Calculated properties

crystal  space group  system  theory  remark  formation enthalpy [eV]
orthorhombic GaAlSb2  No. 25  neutral Al vacancy (V_{Al}) (site 1 of 3), pure-element reservoirs, 24-atom supercell  DFT-PBEsol  doubtful  2.2